| formula | case | functional | remark | result |
|---|---|---|---|---|
| amorphous SiO2 with 4.1 OH per nm², carrying the product of Mo(CO)6 → Mo(CO)5* + CO | reaction Mo(CO)5* + H2 → Mo(CO)5(H2) (which leaves the surface), 1.45 nm² cell | rev-vdW-DF2//r2SCAN+rVV10 | not checked against measurements; one patch of a glass that a learned potential made; the slab has a lower form | surface reaction barrier starting from the adsorbed state 0.44 eV; transition-state energy relative to the separated reactants 0.31 eV; adsorbed-product state energy with respect to the isolated reactants -0.03 eV; reaction energy from the separated reactants to the separated products 0.69 eV; energy of desorption of the volatile product 0.72 eV |
| Ge(100)-(2×1)-H with singly H-terminated dimer atoms | reaction Ge-H* + Hf(NEtMe)4 → Ge-Hf(NEtMe)3* + HNEtMe (ligand exchange on a hydrogen-ended surface), surface supercell of 1.28 nm² | HSE06-D3(BJ)//r2SCAN+rVV10 | not checked against measurements; a lower path may exist | barrier height referenced to the adsorbed state 0.37 eV; transition-state energy relative to the separated reactants -0.66 eV; backward barrier from the adsorbed products 0.53 eV; energetic span of the reaction path, desorption included (largest rise from any state to a later one) 0.37 eV |
| Si(001)-(2×1)-H surface in which the nearest equivalent top-layer site not bonded to the reaction site holds one As atom | reaction H* + H* → H2(g) (recombinative desorption) at the two atoms of one dimer (Si-H and Si-H), no As–H bond, A = 2.36 nm² | HSE06-D3(BJ)//r2SCAN+rVV10 | r2SCAN+rVV10 missed its lab check on barriers | activation energy Ea 2.64 eV; backward barrier from the adsorbed products 0.53 eV |
| clean (110) facet of Mo | reaction Mo(C6H6)2 → C12H11Mo* + H* (by C-H scission) at a full inhibitor layer of (dimethylamino)trimethylsilane (bound by SiMe3(NMe2) → SiC5H14N* + ½ H2; 2.0 per nm²), less one molecule per cell,, supercell area of 1.54 nm² | rev-vdW-DF2//r2SCAN+rVV10 | not checked against measurements | surface reaction barrier starting from the adsorbed state 0.12 eV |
| (2×1)-reconstructed Si(100) carrying one Cl on every dimer atom | etch step (*O)2(*SiCl)SiCl + HCl(g) → (*O)2SiCl2 + *SiHCl (HCl breaking the Si-Si dimer bond; O inserted in two of its back bonds), cell area 1.18 nm² | rev-vdW-DF2//r2SCAN+rVV10 | r2SCAN+rVV10 missed its lab check on barriers | E(TS) − E(adsorbed state) 1.68 eV; transition-state energy relative to the separated reactants 1.56 eV; reverse activation energy 2.19 eV; effective barrier, defined as the largest rise from any state to a later state 1.68 eV |
| β-Si₃N₄(0001) substrate with reactive-site densities of 6.0 NH₂/nm² and 6.0 NH/nm² | reaction N-SiCl3* + N2H4 → N-SiCl2(NHNH2)* + HCl (co-reactant's ligand exchange; following N-H* + SiCl4 → N-SiCl3* + HCl; the grafted Si is bonded to one NH of the surface), surface supercell of 1.50 nm² | HSE06-D3(BJ)//r2SCAN+rVV10 | r2SCAN+rVV10 missed its lab check on barriers | barrier height referenced to the adsorbed state 0.72 eV; transition-state energy relative to the separated reactants 0.08 eV |
| otherwise H-covered 4H-SiC(000-1) with bilayer steps | reaction SiH3CH3(g) → SiH2CH3* + H* (dissociative adsorption; SiH2CH3 goes to the C atom and H to the Si atom) at an atom of a step's edge and a top atom bonded to it (bare Si and bare C), 2.62 nm² cell | ωB97M-V//r2SCAN+rVV10 | r2SCAN+rVV10 missed its lab check on barriers | barrier height referenced to the adsorbed state 0.26 eV; transition-state energy relative to the separated reactants -0.29 eV; reverse activation energy 3.04 eV; energetic span of the reaction path (largest rise from any state to a later one) 0.26 eV |
| clean GaAs(111)A-(2×2) surface | reaction SiH4(g) → SiH3* + H* (dissociative adsorption; SiH3 goes to the As atom and H to the Ga atom) at two bonded surface atoms (bare Ga and bare As), surface supercell of 1.66 nm² | RPBE//r2SCAN+rVV10 | r2SCAN+rVV10 missed its lab check on barriers; a higher saddle may lie on the way | barrier height referenced to the adsorbed state 1.27 eV; transition-state energy relative to the separated reactants 1.40 eV; reverse activation energy 0.67 eV; energetic span of the reaction path (largest rise from any state to a later one) 1.40 eV |